First-principles data

Within r2SCAN, IrBa3O6 (space group C2/m, no. 12) is found to have a formation energy of -2.2 eV/atom.
Within r2SCAN, Ca2Ir2Ge (space group Immm) is found to have a formation energy of -0.6 eV/atom.
ordered CaTe0.2S0.8 (space group I4/mmm, no. 139) was studied in r2SCAN, where its formation energy equals -2.3 eV/atom.
GaTi4N2 (space group Cmcm, no. 63) was studied in r2SCAN, where its formation energy equals -1.4 eV/atom.